Calculated properties

Ra2Na3AgSi2S8 in P2 was studied in PET-MAD-S 1.6 (machine-learned potential) (remark: doubtful), where its ΔH_mix relative to RaAg2SiS4 (I222) and RaNa2SiS4 (I222) equals -1.325 meV/atom. Within DFT-r2SCAN, the CSiV3(001) surface in Pnma, orthorhombic (film 5.6 angstroms in thickness) is found to have a N(E) within ~0.2 eV of E_F of 0.980 states/eV per atom. Within DFT-r2SCAN, V_Si (q = 0) in C4Si2TaTi5 in P-3m1, trigonal (supercell of 48 atoms) is found to have a N(E) within ~0.4 eV of E_F of 0.363 states/eV per atom. Within r2SCAN+rVV10, P_Te (site 4 of 4) in AsSn4Te7 in P-3m1, trigonal (1 of 21 replaced) is found to have a N(E) within ~0.4 eV of E_F of 0.428 states/eV per atom. Pt_Fe in CaFe6Ge6 in P6/mmm, hexagonal (1 of 18 replaced) was studied in PBEsol+DMFT, where its maximum long-time d-shell magnetic moment in the paramagnetic phase equals 1.260 Bohr magnetons and its largest instantaneous d-shell magnetic moment equals 2.025 Bohr magnetons. Within DFT-PBEsol, CuGaGe in F-43m, cubic is found to have a N(E) within ~0.2 eV of E_F of 0.330 states/eV per atom, an average Fermi velocity of 10.94 10⁵ m/s, a shear modulus (VRH average) of 25.67 GPa, a Young's modulus E in the Hill approximation of 70.60 GPa, a C11 of 120.3 GPa and a C12 of 81.02 GPa. Within HSEsol, the Cu2MgSe2(10-11) surface in R-3m, rhombohedral (film 10.0 angstroms in thickness) (remark: doubtful: it includes the strain energy of another functional's geometry) is found to have a surface formation energy of 0.52 J/m². Within DFT-r2SCAN, a neutral Yb vacancy in YbNi2 in Fd-3m (24-atom cell) (remark: doubtful) is found to have a N(E) within ~0.4 eV of E_F of 0.732 states/eV per atom. Within r2SCAN+SOC, RuRhPt6 in P4/mmm is found to have a N(E) within ~0.4 eV of E_F of 1.351 states/eV per atom. O_i (q = 0) in AlIn7P8 in Fmm2, orthorhombic (supercell of 32 atoms) was studied in DFT-r2SCAN, where its maximum displacement of a host atom from its unrelaxed position equals 0.527 Å. SnGe2Si7 in P1 was studied in DFT-r2SCAN (remark: doubtful), where its calculated widest DOS gap near the Fermi level E_F equals 0.655 eV and its calculated energy gap between occupied and unoccupied states equals 0.655 eV. Within SevenNet-0 (machine-learned potential), Mg substituting for In (site 2 of 3) in In5AlP6 in Pmm2 (1 in 10) is found to have a substitution energy of -0.48 eV. Within DFT-r2SCAN, Co_Ti in O3TiV in R-3, rhombohedral (1 of 8 replaced) is found to have an a of 5.022 Å, a unit-cell edge length c of 14.01 Å, an average bond length at the dopant site (6 nearest neighbors) of 2.095 Å and a volume change per atom of -0.915 %. the Ag2S5Sr2Zr(010) surface in C2/m, monoclinic (film 5.8 angstroms in thickness) was studied in optB88-vdW, where its conduction band minimum below the vacuum level equals 4.72 eV. F4MgMn in C2/c, monoclinic was studied in DFT-PBEsol, where its lowest zone-center optical phonon frequency (negative if imaginary) equals 117.3 1/cm. Within r2SCAN+D3(BJ)-ATM+SOC, the GeMoPt2Si2(110) surface in Pmc21, orthorhombic (film 9.8 angstroms in thickness) is found to have an electron work function of 4.81 eV. PtTi2 in I4/mmm, tetragonal was studied in DFT-PBEsol, where its volume equals 15.5 A^3/atom. PbSSeSn in Cm, monoclinic was studied in PET-OMat-S (machine-learned potential), where its lowest zone-center optical phonon frequency (negative if imaginary) equals 34.07 1/cm. As substituting for Si in ilmenite-type ZnSiO3 in R-3 (1 in 8) was studied in DFT-HSE06, where its calculated widest DOS gap near the Fermi level E_F equals 2.978 eV, its calculated energy gap between occupied and unoccupied states equals 1.141 eV, its net spin magnetization integrated over the cell equals 1 Bohr magnetons and its max. atomic spin moment m_s equals 0.257 Bohr magnetons. In_Pb (site 2 of 2) in Pb6Se5 in C2/m, monoclinic (1 of 18 replaced) was studied in DFT-PBEsol, where its substitution energy equals 0.17 eV. the Al3As2InSb2(11-20) surface in R3m, rhombohedral (film 8.5 angstroms in thickness) was studied in DFT-r2SCAN, where its surface formation energy equals 0.61 J/m². P substituting for N in La2PtN2 in I4/mmm (1 in 10) was studied in DFT-HSE06, where its calculated energy gap between occupied and unoccupied states equals 0.000 eV. Ge substituting for Al (site 1 of 3) in InAl5 in P4/mmm (1 in 20) was studied in MS-PBEl, where its substitution energy equals 0.14 eV. Within DFT-HSE06, V_Ge (q = 0) in GeW3 in Pm-3n, cubic (32-atom cell, W-rich growth conditions) (remark: doubtful: it includes the strain energy of another functional's geometry) is found to have a formation energy E_f of 2.80 eV. Within v2-sregTM, the GeRu2Sn(110) surface in P4/mmm, tetragonal (film 4.4 angstroms in thickness) is found to have a N(E) within ~0.2 eV of E_F of 1.068 states/eV per atom. Ba_Ti in Cu3Au-type Pt3Ti (1 of 8 replaced) was studied in DFT-PBEsol, where its a equals 3.941 Å, its average bond length at the dopant site (12 nearest neighbors) equals 2.925 Å and its volume change per atom equals 3.212 %. V_P (q = 0) (next to 1 Al and 3 In) in AlGa3In4P8 in Cm, monoclinic (32 atoms per supercell, pure elements as reference) was studied in DFT-r2SCAN (remark: doubtful), where its formation energy E_f equals 2.88 eV. Within DFT-PBEsol, the (010) surface of KLiBr2 in Cmcm (21.7 Å film) is found to have a conduction band minimum below the vacuum level of 2.56 eV. NiZn3Zr in P21/m, monoclinic was studied in N12 (remark: doubtful: it includes the strain energy of another functional's geometry), where its formation energy from the elements equals -0.25 eV per atom. Within DFT-HSE06, AgPt4Zn5 in P4/mmm, tetragonal is found to have a calculated E_gap of 0.00 eV. Within DFT-PBEsol, Cl_Ge in cubic inverse perovskite Ca3GeO (1 of 8 replaced) (remark: doubtful) is found to have a net spin magnetization integrated over the cell of 0.302 Bohr magnetons and a max. atomic spin moment m_s of 0.016 Bohr magnetons. Cu_Sn (q = 0) in CuPdSn4 in Fmmm, orthorhombic (supercell of 24 atoms) was studied in DFT-r2SCAN, where its average outward movement of the atoms coordinating the defect site equals -0.101 Å and its maximum displacement of a host atom from its unrelaxed position equals 0.320 Å.